DFT results

Sn-alloyed polar Pca2₁ ZrO2 with Sn on 6.25% of cation sites, Zr30Sn2O64 SQS (one configuration), (001) film strained biaxially by -2%, collective polarization reversal, anions crossing the cation planes, Pbcm-mediated / r2SCAN+rVV10 (remark: not checked against measurements) / ferroelectric switching energy barrier 121.0 meV per formula unit / relative energy of the reversed state (initial state = 0, dopants not redistributed) 0.2 meV per formula unit / ½ΔP on switching, c-axis component 65.7 μC cm⁻²
polar o-Hf0.5Zr0.5O2 co-doped with cation-site Y (3.12%) and anion-site H (1.56%), no applied stress, Zr16Hf15YO63H quasirandom supercell (one configuration), homogeneous reversal via polar-spacer layer interchange / DFT (PBEsol) (remark: not checked against measurements; another path to the same state is lower) / ferroelectric switching energy barrier 99.6 meV per formula unit